Computed values

With DFT-r2SCAN, we obtain for H as an interstitial at the interface of Si0.5Ge0.5 on Si(110) (0.6×10¹⁴ per cm²) (remark: the alloy is an ordered stand-in) a dopant segregation energy (interface minus Si bulk) of 0.00 eV and a segregation energy E_seg from the Si0.5Ge0.5 interior of -0.01 eV.